| Formula | Case | Functional | Remark | Result |
|---|---|---|---|---|
| reaction Si2H6* → 2 SiH3* on Co/Si-terminated CoSi(100) precovered with 1.9 (EtCp) per nm² | surface cell area 1.56 nm² | r2SCAN+rVV10//rev-vdW-DF2 | the same calculation in rev-vdW-DF2 missed its lab check on clean surfaces' barriers; the barrier may be too high, as the path starts above the reactants' lowest state; a lower path, on which other bonds change too, may exist; the slab's lower magnetic state isn't used | E<sub>a</sub> of the reverse step, with the products adsorbed apart as the reference 1.85 eV; E<sub>TS</sub> relative to the gas-phase reactant -1.31 eV |
| decomposition of adsorbed HCl to Cl and H adatoms on Si-terminated tetragonal-phase WSi<sub>2</sub>(112) already carrying 12.1 F adatoms per square nanometer | surface cell area 1.24 nm² | optB88-vdW//rev-vdW-DF2 | the same calculation in rev-vdW-DF2 missed its lab check on clean surfaces' barriers; the surface itself rearranges; the layer rearranges into a higher form than its reference, and a lower one may exist; the layer has a lower arrangement that the search missed; the search may have missed a lower arrangement of the layer; may include a further rebuilding of the surface; the saddle is mainly another motion than the bond's breaking | E<sub>a</sub> of the reverse step, with the products adsorbed apart as the reference 1.81 eV |
| reaction SiH<sub>3</sub>Cl* → SiH<sub>2</sub>Cl* + H* on Ru/Si-terminated CsCl-type RuSi(110) with 2.1 trimethylenemethane (tmm) per nm² preadsorbed | 0.97 nm² cell, tmm: trimethylenemethane | RPBE//rev-vdW-DF2 | - | E<sub>a</sub> of the reverse step, with the products adsorbed apart as the reference 0.48 eV; E<sub>TS</sub> relative to the gas-phase reactant -0.51 eV |
| the reaction N2H4* → NH2NH* + H* on Ru(10-15) precovered with 5.9 C2H5 per nm² | 1.35 nm² cell | RPBE//rev-vdW-DF2 | the layer rearranges into a lower form than its reference; the layer rearranges into a higher form than its reference, and a lower one may exist; the layer has a lower arrangement that the search missed; the barrier may be too high, as the path starts above the reactants' lowest state; the search may have missed a lower arrangement of the layer | E<sub>a</sub> of the reverse step, with the products adsorbed apart as the reference 1.34 eV |